First-principles data

r²SCAN gives the Ge_Al-H_i associate in alpha-Al2O3 (No. 167) (C3-symmetric defect with net charge -1) a H–Ge bond length at the defect of 1.479 angstrom and a total magnetic moment (spin contribution) of 1 μ_B.